{"compound": "ScRhSb", "space_group": "Pnma", "method": "DFT-r2SCAN", "CIE L*": 73, "a* coordinate in CIELAB color space": -2, "yellowness (b*)": 1, "colour coordinate C* (CIELAB)": 2}
{"compound": "Sr-Mg-In compound Sr2MgIn", "space_group": "P4/mmm", "method": "DFT-r2SCAN", "CIE L*": 84, "a* coordinate in CIELAB color space": -5, "yellowness (b*)": 1, "colour coordinate C* (CIELAB)": 5}
{"compound": "Zr2MoRu5B2", "space_group": "P4/mbm", "method": "DFT-r2SCAN", "CIE L*": 80, "a* coordinate in CIELAB color space": 1, "yellowness (b*)": 0.00, "colour coordinate C* (CIELAB)": 1}
{"compound": "Nb3Cu3C", "space_group": "Fd-3m", "method": "DFT-r2SCAN", "CIE L*": 79, "a* coordinate in CIELAB color space": 1, "yellowness (b*)": 3, "colour coordinate C* (CIELAB)": 3}
{"compound": "3R-NbSe2", "method": "r²SCAN+rVV10", "CIE L*": 65, "a* coordinate in CIELAB color space": -2, "yellowness (b*)": -6, "colour coordinate C* (CIELAB)": 6}
{"compound": "Cr-Ru-Pt compound CrRuPt2", "space_group": "P4/mmm", "method": "DFT-r2SCAN", "CIE L*": 84, "a* coordinate in CIELAB color space": 0.00, "yellowness (b*)": -3, "colour coordinate C* (CIELAB)": 3}
{"compound": "La-Co-Ru-Sn compound La6CoRuSn2", "space_group": "I4/mmm", "method": "DFT-r2SCAN", "CIE L*": 75, "a* coordinate in CIELAB color space": 1, "yellowness (b*)": 0.00, "colour coordinate C* (CIELAB)": 1}
{"compound": "Ca-Mg-Rh compound CaMg2Rh", "space_group": "Pnma", "method": "DFT-r2SCAN", "CIE L*": 81, "a* coordinate in CIELAB color space": -1, "yellowness (b*)": 3, "colour coordinate C* (CIELAB)": 3}
{"compound": "Pd-Au compound Pd3Au5", "space_group": "Cmmm", "method": "DFT-r2SCAN", "CIE L*": 79, "a* coordinate in CIELAB color space": 3, "yellowness (b*)": 3, "colour coordinate C* (CIELAB)": 4}
{"compound": "Ta2Y2GeSi", "space_group": "P4mm", "method": "DFT-r2SCAN", "CIE L*": 74, "a* coordinate in CIELAB color space": 2, "yellowness (b*)": -1, "colour coordinate C* (CIELAB)": 2}
{"compound": "lanthanum manganese copper germanide LaMnCuGe2", "space_group": "I-4m2", "method": "DFT-r2SCAN", "CIE L*": 75, "a* coordinate in CIELAB color space": 0.00, "yellowness (b*)": 0.00, "colour coordinate C* (CIELAB)": 1}
{"compound": "yttrium platinum silicide YPt5Si", "space_group": "P4/mmm", "method": "DFT-r2SCAN", "CIE L*": 80, "a* coordinate in CIELAB color space": 2, "yellowness (b*)": -5, "colour coordinate C* (CIELAB)": 5}
{"compound": "scandium nickel selenide Sc2NiSe", "space_group": "Cmcm", "method": "DFT-r2SCAN", "CIE L*": 68, "a* coordinate in CIELAB color space": 1, "yellowness (b*)": 2, "colour coordinate C* (CIELAB)": 2}
{"compound": "Y4C2BiSb", "space_group": "P-6m2", "method": "DFT-r2SCAN", "CIE L*": 77, "a* coordinate in CIELAB color space": -2, "yellowness (b*)": 4, "colour coordinate C* (CIELAB)": 4}
{"compound": "Mg-Ni-Cu compound Mg2Ni2Cu", "space_group": "P4/mbm", "method": "DFT-r2SCAN", "CIE L*": 79, "a* coordinate in CIELAB color space": 1, "yellowness (b*)": -1, "colour coordinate C* (CIELAB)": 1}
{"compound": "calcium thallium nitride Ca2Tl2N", "space_group": "P-3m1", "method": "DFT-r2SCAN", "CIE L*": 81, "a* coordinate in CIELAB color space": -4, "yellowness (b*)": 1, "colour coordinate C* (CIELAB)": 4}
{"compound": "Ta-W compound TaW3", "space_group": "P4/mmm", "method": "DFT-r2SCAN", "CIE L*": 78, "a* coordinate in CIELAB color space": 3, "yellowness (b*)": 2, "colour coordinate C* (CIELAB)": 3}
{"compound": "calcium yttrium nickel phosphide CaYNi4P4", "space_group": "P4/mmm", "method": "DFT-r2SCAN", "CIE L*": 73, "a* coordinate in CIELAB color space": 1, "yellowness (b*)": 4, "colour coordinate C* (CIELAB)": 4}
{"compound": "Sr-Zn-Sn compound Sr2ZnSn3", "space_group": "Cm", "method": "DFT-r2SCAN", "CIE L*": 74, "a* coordinate in CIELAB color space": -1, "yellowness (b*)": 0.00, "colour coordinate C* (CIELAB)": 1}
{"compound": "lanthanum cerium silicide LaCeSi", "space_group": "I4/mmm", "method": "DFT-r2SCAN", "CIE L*": 78, "a* coordinate in CIELAB color space": -2, "yellowness (b*)": 2, "colour coordinate C* (CIELAB)": 3}
{"compound": "Mg-Ag compound MgAg5", "space_group": "P-62m", "method": "DFT-r2SCAN", "CIE L*": 96, "a* coordinate in CIELAB color space": -1, "yellowness (b*)": 2, "colour coordinate C* (CIELAB)": 2}
{"compound": "manganese cobalt germanide MnCoGe", "space_group": "P-62m", "method": "DFT-r2SCAN", "CIE L*": 78, "a* coordinate in CIELAB color space": 0.00, "yellowness (b*)": 0.00, "colour coordinate C* (CIELAB)": 0.00}
{"compound": "Tb-Ni-Ga compound TbNiGa", "space_group": "Pnma", "method": "DFT-r2SCAN", "CIE L*": 78, "a* coordinate in CIELAB color space": 1, "yellowness (b*)": 7, "colour coordinate C* (CIELAB)": 7}
{"compound": "Ca2ZrPt4Ge3", "space_group": "P-4m2", "method": "DFT-r2SCAN", "CIE L*": 73, "a* coordinate in CIELAB color space": 0.00, "yellowness (b*)": -2, "colour coordinate C* (CIELAB)": 2}